Calculated properties

Formula & Symmetry & System & Theory & Result \\
\hline
Ru₃Pd₃Al₅Sn intermetallic & Cmm2 & -1% biaxial strain in the (001) plane & DFT (r2SCAN) & unit-cell parameter a 4.316 angstrom; lattice constant b 12.95 angstrom; cell parameter along the c axis 6.055 angstrom; D_calc 8.595 g/cm3; average nearest-neighbor distance 2.577 angstrom; shortest bond length from Al to its first coordination sphere 2.534 angstrom \\
In₃B₃N₄P₂ & Amm2 & at 10 GPa & r2SCAN+D3(BJ) & unit-cell parameter a 4.906 angstrom; lattice constant b 2.821 angstrom; cell parameter along the c axis 22.44 angstrom; D_calc 5.292 g/cm3; average nearest-neighbor distance 1.708 angstrom; shortest bond length from N to its first coordination sphere 1.369 angstrom \\